Simulation summary

## free-standing HfO₂ slab (parent phase: monoclinic P21/c, orientation: (100), cation layers: 6), 1 × 3 O removed and 1 × 2 N added per 27 Å² of each surface
r2SCAN+rVV10 results
remark: not checked against measurements; the k-mesh can miss a band edge
average ionization potential of the two surfaces: 5.62 eV
mean of the top- and bottom-surface EAs: 2.78 eV

## nonpolar o-phase (Pbcn) Hf₀.₅Zr₀.₅O₂ (100) film with 6 layers of metal ions and vacuum on both sides, (hkl) in the 4.9 × 5.7 × 5.2 Å cell setting, Hf/Zr ordered in alternate planes, in-plane ε_xx = ε_yy = -3%, no adsorbates
r2SCAN+rVV10 results
remark: not checked against measurements; it may have no barrier to the lower form; only metastable; the k-mesh can miss a band edge
surface ionization potential on the side where the vacuum level lies higher: 7.18 eV
depth of the valence band maximum below the lower of the two surface vacuum levels: 6.92 eV
EA (higher-vacuum-level surface): 3.50 eV
χ (surface with lower E_vac): 3.24 eV